monolayer In2Se3 with the α-In2Se3-type structure, at +4% biaxial strain, uniform polarization reversal at fixed lattice, at the transition state by r²SCAN+rVV10 (remark: not checked against measurements) -> shortest In–Se interatomic distance for In with 6 neighbours 2.61 Å, max d(In-Se) for CN(In) = 6 3.64 Å